First-principles data

* N2 Te1 Th2 (P4<sub>2</sub>/nmc): HSE p-type Fermi surface complexity factor calculated with the HSE06 hybrid functional 11.3, HSE06 hole effective mass along the lightest direction 0.64 m0, largest principal hole effective mass (HSE06) 4.19 m0, minimum vertical separation between the two highest valence bands near the VBM (HSE06) 0.00 eV, assured hole complexity factor calculated with the HSE06 hybrid functional 3.8, assured HSE06 hole DOS effective mass 2.23 m0
* N6 Ta3 Y1 (P2<sub>1</sub>/m): HSE p-type Fermi surface complexity factor calculated with the HSE06 hybrid functional 1.1, HSE06 hole effective mass along the lightest direction 0.42 m0, largest principal hole effective mass (HSE06) 1.47 m0, minimum vertical separation between the two highest valence bands near the VBM (HSE06) 0.30 eV, assured hole complexity factor calculated with the HSE06 hybrid functional 1.1, assured HSE06 hole DOS effective mass 0.61 m0
* ordered Mg<sub>0.25</sub>Hg<sub>0.75</sub>Te (P-43m): HSE p-type Fermi surface complexity factor calculated with the HSE06 hybrid functional 1.9, HSE06 hole effective mass along the lightest direction 0.51 m0, largest principal hole effective mass (HSE06) 0.51 m0, minimum vertical separation between the two highest valence bands near the VBM (HSE06) 0.00 eV, assured hole complexity factor calculated with the HSE06 hybrid functional 1.9, assured HSE06 hole DOS effective mass 0.77 m0
* Cu2 Hg1 Se1 Si1 Te3 (Cm): HSE p-type Fermi surface complexity factor calculated with the HSE06 hybrid functional 1.1, HSE06 hole effective mass along the lightest direction 0.16 m0, largest principal hole effective mass (HSE06) 0.94 m0, minimum vertical separation between the two highest valence bands near the VBM (HSE06) 0.06 eV, assured hole complexity factor calculated with the HSE06 hybrid functional 1.1, assured HSE06 hole DOS effective mass 0.34 m0
* Ir1 S2 (Pnma): HSE p-type Fermi surface complexity factor calculated with the HSE06 hybrid functional 3.5, HSE06 hole effective mass along the lightest direction 1.12 m0, largest principal hole effective mass (HSE06) 3.73 m0, minimum vertical separation between the two highest valence bands near the VBM (HSE06) 0.02 eV, assured hole complexity factor calculated with the HSE06 hybrid functional 3.5, assured HSE06 hole DOS effective mass 3.70 m0
* Be2 Ga5 P5 Se2 (Pmn2<sub>1</sub>): HSE p-type Fermi surface complexity factor calculated with the HSE06 hybrid functional 1.8, HSE06 hole effective mass along the lightest direction 0.17 m0, minimum vertical separation between the two highest valence bands near the VBM (HSE06) 0.09 eV, assured hole complexity factor calculated with the HSE06 hybrid functional 1.8, assured HSE06 hole DOS effective mass 0.56 m0
* Be6 Mg2 Se5 Te3 (P1): HSE p-type Fermi surface complexity factor calculated with the HSE06 hybrid functional 1.0, HSE06 hole effective mass along the lightest direction 0.42 m0, largest principal hole effective mass (HSE06) 1.27 m0, minimum vertical separation between the two highest valence bands near the VBM (HSE06) 0.13 eV, assured hole complexity factor calculated with the HSE06 hybrid functional 1.0, assured HSE06 hole DOS effective mass 0.57 m0
* In2 S1 Se2 (I4<sub>1</sub>md): HSE p-type Fermi surface complexity factor calculated with the HSE06 hybrid functional 1.1, HSE06 hole effective mass along the lightest direction 0.58 m0, largest principal hole effective mass (HSE06) 2.80 m0, minimum vertical separation between the two highest valence bands near the VBM (HSE06) 0.09 eV, assured hole complexity factor calculated with the HSE06 hybrid functional 1.1, assured HSE06 hole DOS effective mass 0.83 m0
* Be2 Mg1 N2 (P-3m1): HSE p-type Fermi surface complexity factor calculated with the HSE06 hybrid functional 1.7, HSE06 hole effective mass along the lightest direction 1.02 m0, largest principal hole effective mass (HSE06) 2.71 m0, minimum vertical separation between the two highest valence bands near the VBM (HSE06) 0.01 eV, assured hole complexity factor calculated with the HSE06 hybrid functional 1.7, assured HSE06 hole DOS effective mass 1.84 m0
* Mg3 S2 Se1 (Immm): HSE p-type Fermi surface complexity factor calculated with the HSE06 hybrid functional 4.1, HSE06 hole effective mass along the lightest direction 0.28 m0, largest principal hole effective mass (HSE06) 39.14 m0, minimum vertical separation between the two highest valence bands near the VBM (HSE06) 0.13 eV, assured hole complexity factor calculated with the HSE06 hybrid functional 2.6, assured HSE06 hole DOS effective mass 1.27 m0
* Cu3Ga3Si5P8S4 (P1): HSE p-type Fermi surface complexity factor calculated with the HSE06 hybrid functional 3.7, HSE06 hole effective mass along the lightest direction 0.54 m0, largest principal hole effective mass (HSE06) 4.12 m0, minimum vertical separation between the two highest valence bands near the VBM (HSE06) 0.02 eV, assured hole complexity factor calculated with the HSE06 hybrid functional 3.1, assured HSE06 hole DOS effective mass 1.80 m0
* Be4 S5 Se1 Zn2 (P1): HSE p-type Fermi surface complexity factor calculated with the HSE06 hybrid functional 1.1, HSE06 hole effective mass along the lightest direction 0.43 m0, largest principal hole effective mass (HSE06) 1.39 m0, minimum vertical separation between the two highest valence bands near the VBM (HSE06) 0.05 eV, assured hole complexity factor calculated with the HSE06 hybrid functional 1.1, assured HSE06 hole DOS effective mass 0.77 m0
* TmAgS2 (I41md): HSE (remark: without spin-orbit coupling) p-type Fermi surface complexity factor calculated with the HSE06 hybrid functional 5.9, HSE06 hole effective mass along the lightest direction 0.40 m0, largest principal hole effective mass (HSE06) 3.46 m0, minimum vertical separation between the two highest valence bands near the VBM (HSE06) 0.00 eV, assured hole complexity factor calculated with the HSE06 hybrid functional 5.9, assured HSE06 hole DOS effective mass 1.83 m0
* Mg3AsP (P3m1): HSE p-type Fermi surface complexity factor calculated with the HSE06 hybrid functional 2.3, HSE06 hole effective mass along the lightest direction 0.14 m0, largest principal hole effective mass (HSE06) 1.39 m0, minimum vertical separation between the two highest valence bands near the VBM (HSE06) 0.31 eV, assured hole complexity factor calculated with the HSE06 hybrid functional 2.3, assured HSE06 hole DOS effective mass 0.62 m0
* As1 Mg6 N2 Sb1 (P4/mmm): HSE p-type Fermi surface complexity factor calculated with the HSE06 hybrid functional 1.2, HSE06 hole effective mass along the lightest direction 0.32 m0, largest principal hole effective mass (HSE06) 0.78 m0, minimum vertical separation between the two highest valence bands near the VBM (HSE06) 0.04 eV, assured hole complexity factor calculated with the HSE06 hybrid functional 1.2, assured HSE06 hole DOS effective mass 0.45 m0
* Be1 Cd1 Se2 (I-42d): HSE p-type Fermi surface complexity factor calculated with the HSE06 hybrid functional 0.9, HSE06 hole effective mass along the lightest direction 0.58 m0, largest principal hole effective mass (HSE06) 0.73 m0, minimum vertical separation between the two highest valence bands near the VBM (HSE06) 0.05 eV, assured hole complexity factor calculated with the HSE06 hybrid functional 0.9, assured HSE06 hole DOS effective mass 0.64 m0
* Al2 Ba1 Te4 (I422): HSE p-type Fermi surface complexity factor calculated with the HSE06 hybrid functional 1.1, HSE06 hole effective mass along the lightest direction 0.35 m0, largest principal hole effective mass (HSE06) 1.12 m0, minimum vertical separation between the two highest valence bands near the VBM (HSE06) 0.04 eV, assured hole complexity factor calculated with the HSE06 hybrid functional 1.1, assured HSE06 hole DOS effective mass 0.68 m0
* ordered MgTe<sub>0.5</sub>S<sub>0.5</sub> (P-4m2): HSE p-type Fermi surface complexity factor calculated with the HSE06 hybrid functional 1.2, HSE06 hole effective mass along the lightest direction 0.50 m0, largest principal hole effective mass (HSE06) 2.37 m0, minimum vertical separation between the two highest valence bands near the VBM (HSE06) 0.32 eV, assured hole complexity factor calculated with the HSE06 hybrid functional 1.1, assured HSE06 hole DOS effective mass 0.70 m0
* Ca1 N2 Th1 (R-3m): HSE p-type Fermi surface complexity factor calculated with the HSE06 hybrid functional 4.2, HSE06 hole effective mass along the lightest direction 0.70 m0, largest principal hole effective mass (HSE06) 6.76 m0, minimum vertical separation between the two highest valence bands near the VBM (HSE06) 0.36 eV, assured hole complexity factor calculated with the HSE06 hybrid functional 4.2, assured HSE06 hole DOS effective mass 2.58 m0
* ordered In<sub>0.5</sub>Al<sub>0.5</sub>P (I-42d): HSE p-type Fermi surface complexity factor calculated with the HSE06 hybrid functional 1.8, HSE06 hole effective mass along the lightest direction 0.61 m0, largest principal hole effective mass (HSE06) 0.68 m0, minimum vertical separation between the two highest valence bands near the VBM (HSE06) 0.01 eV, assured hole complexity factor calculated with the HSE06 hybrid functional 1.8, assured HSE06 hole DOS effective mass 0.96 m0
* Be1 Cd1 S2 (I-42d): HSE p-type Fermi surface complexity factor calculated with the HSE06 hybrid functional 1.1, HSE06 hole effective mass along the lightest direction 0.72 m0, largest principal hole effective mass (HSE06) 0.87 m0, minimum vertical separation between the two highest valence bands near the VBM (HSE06) 0.07 eV, assured hole complexity factor calculated with the HSE06 hybrid functional 1.1, assured HSE06 hole DOS effective mass 0.85 m0
* ordered Ga<sub>0.25</sub>Al<sub>0.75</sub>N (Cmcm): HSE p-type Fermi surface complexity factor calculated with the HSE06 hybrid functional 2.5, HSE06 hole effective mass along the lightest direction 0.70 m0, largest principal hole effective mass (HSE06) 2.69 m0, minimum vertical separation between the two highest valence bands near the VBM (HSE06) 0.08 eV, assured hole complexity factor calculated with the HSE06 hybrid functional 2.5, assured HSE06 hole DOS effective mass 2.27 m0
* Be3 Se2 Te1 (Cc): HSE p-type Fermi surface complexity factor calculated with the HSE06 hybrid functional 1.1, HSE06 hole effective mass along the lightest direction 0.27 m0, largest principal hole effective mass (HSE06) 0.90 m0, minimum vertical separation between the two highest valence bands near the VBM (HSE06) 0.07 eV, assured hole complexity factor calculated with the HSE06 hybrid functional 1.1, assured HSE06 hole DOS effective mass 0.53 m0
* Al1 In3 S8 Tl4 (Cc): HSE p-type Fermi surface complexity factor calculated with the HSE06 hybrid functional 1.0, HSE06 hole effective mass along the lightest direction 0.39 m0, largest principal hole effective mass (HSE06) 0.79 m0, minimum vertical separation between the two highest valence bands near the VBM (HSE06) 0.27 eV, assured hole complexity factor calculated with the HSE06 hybrid functional 1.0, assured HSE06 hole DOS effective mass 0.57 m0
* Al2 Se3 (Imm2): HSE p-type Fermi surface complexity factor calculated with the HSE06 hybrid functional 2.3, HSE06 hole effective mass along the lightest direction 0.36 m0, largest principal hole effective mass (HSE06) 3.60 m0, minimum vertical separation between the two highest valence bands near the VBM (HSE06) 1.34 eV, assured hole complexity factor calculated with the HSE06 hybrid functional 2.3, assured HSE06 hole DOS effective mass 1.56 m0
* Al1 In2 P3 (Imm2): HSE p-type Fermi surface complexity factor calculated with the HSE06 hybrid functional 1.6, HSE06 hole effective mass along the lightest direction 0.24 m0, largest principal hole effective mass (HSE06) 1.60 m0, minimum vertical separation between the two highest valence bands near the VBM (HSE06) 0.03 eV, assured hole complexity factor calculated with the HSE06 hybrid functional 1.6, assured HSE06 hole DOS effective mass 0.63 m0
* Be1 Mg1 Se2 (I-42d): HSE p-type Fermi surface complexity factor calculated with the HSE06 hybrid functional 1.0, HSE06 hole effective mass along the lightest direction 0.76 m0, largest principal hole effective mass (HSE06) 0.92 m0, minimum vertical separation between the two highest valence bands near the VBM (HSE06) 0.03 eV, assured hole complexity factor calculated with the HSE06 hybrid functional 1.0, assured HSE06 hole DOS effective mass 0.84 m0
* CaBePH (P4/nmm): HSE p-type Fermi surface complexity factor calculated with the HSE06 hybrid functional 8.4, HSE06 hole effective mass along the lightest direction 0.43 m0, minimum vertical separation between the two highest valence bands near the VBM (HSE06) 0.04 eV, assured hole complexity factor calculated with the HSE06 hybrid functional 6.7, assured HSE06 hole DOS effective mass 2.19 m0
* zinc-blende BeSe: HSE p-type Fermi surface complexity factor calculated with the HSE06 hybrid functional 2.1, HSE06 hole effective mass along the lightest direction 0.54 m0, largest principal hole effective mass (HSE06) 0.54 m0, minimum vertical separation between the two highest valence bands near the VBM (HSE06) 0.00 eV, assured hole complexity factor calculated with the HSE06 hybrid functional 2.1, assured HSE06 hole DOS effective mass 0.90 m0
* 3C-SiC (F-43m): HSE p-type Fermi surface complexity factor calculated with the HSE06 hybrid functional 8.4, HSE06 hole effective mass along the lightest direction 0.68 m0, largest principal hole effective mass (HSE06) 0.68 m0, minimum vertical separation between the two highest valence bands near the VBM (HSE06) 0.00 eV, assured hole complexity factor calculated with the HSE06 hybrid functional 8.4, assured HSE06 hole DOS effective mass 2.83 m0
* Be4 Mg1 S3 Se2 (C2): HSE p-type Fermi surface complexity factor calculated with the HSE06 hybrid functional 1.0, HSE06 hole effective mass along the lightest direction 0.63 m0, largest principal hole effective mass (HSE06) 1.29 m0, minimum vertical separation between the two highest valence bands near the VBM (HSE06) 0.05 eV, assured hole complexity factor calculated with the HSE06 hybrid functional 1.0, assured HSE06 hole DOS effective mass 0.88 m0
* Ca1 Mg2 P2 (P-3m1): HSE p-type Fermi surface complexity factor calculated with the HSE06 hybrid functional 1.4, HSE06 hole effective mass along the lightest direction 0.23 m0, largest principal hole effective mass (HSE06) 1.13 m0, minimum vertical separation between the two highest valence bands near the VBM (HSE06) 0.05 eV, assured hole complexity factor calculated with the HSE06 hybrid functional 1.4, assured HSE06 hole DOS effective mass 0.61 m0